Computed values

When tetragonal BaPbW$_2$O$_8$ in I$\bar{4}$m2 is calculated with PET-OMAD-S (machine-learned potential), the volume is 18.2 Å³/atom. We ran vdW-DF3-opt1 on tetragonal Cs$_4$Sr$_4$AsPBi$_2$ in I4mm and found that its hole mass (harmonic mean over directions) is 0.767 m_e and its energy of mixing from Cs2Sr2AsBi and Cs2Sr2PBi in the P4mm structure is -0.091 meV/atom. When cubic W$_2$ZnO$_4$ in Fd$\bar{3}$m (-2.25% biaxial strain in the (111) plane, other dimensions held) is calculated with PBEsol (remark: without LO-TO splitting), the top optical phonon is 816 cm-1. We ran HISS on Zr2CuAs4 in P-4m2 (+0.75% biaxial strain in the (001) plane) and found that its theoretical band gap is 0.00 eV. When monoclinic SrLaF$_5$ in C2/c is calculated with HISS+SOC (remark: doubtful), the hole mass (harmonic mean over directions) is 2.277 m_e. When CaZn4Se4Te in Imm2 is calculated with PBEsol (remark: doubtful), the mean electronic relative permittivity is 7.075 and the long-wavelength refractive index (mean over directions) is 2.660. We ran PET-OMAD-S (machine-learned potential) on cubic Ba$_2$GaVO$_6$ in Fm$\bar{3}$m and found that its shear modulus (Hill average) is 91.18 GPa, its Young's modulus (Hill average) is 230.3 GPa, its elastic constant C11 is 243.7 GPa, its elastic constant C12 is 120.7 GPa, its elastic constant C44 is 118.8 GPa and its Poisson's ratio (Hill average) is 0.263. We ran PBEsol+DMFT on K2CrH5 in P4/mmm and found that its theoretical band gap is 1.31 eV.